formula  space group  theory  remark  electron effective mass [m_e]
Al$_{5}$PAsSb$_{3}$  No. 44  SG4  -  0.37
USeO5  P21/m  r2SCAN+D3(BJ)  doubtful  8.03
Pb$_{4}$Cd$_{2}$Se$_{5}$Te  No. 164  rVV10  doubtful: the gap is so narrow that the bands may be inverted  0.15
B8C4Se3S  C2  r²SCAN  -  0.34
Li$_{2}$TeCl$_{6}$  No. 162  vdW-DF3-opt1  -  1.06
NaLi$_{3}$NpO$_{5}$  No. 8  GGA-PBEsol  doubtful  3.50
BaMgBiH  No. 129  LDA  -  0.32
Na$_{2}$LaSbTe$_{3}$S  No. 6  r2SCAN+D3(BJ)-ATM  -  0.28
CoRh3Te4Br4  R3m  rVV10  doubtful: two programs disagree under rVV10  0.72
Al2ZrO5  Cmcm  mBJ  -  4.00
CsCdBiBr$_{6}$  No. 149  r²SCAN  doubtful  1.31
Ir$_{4}$SbAs$_{3}$S$_{4}$  No. 146  LDA  -  0.65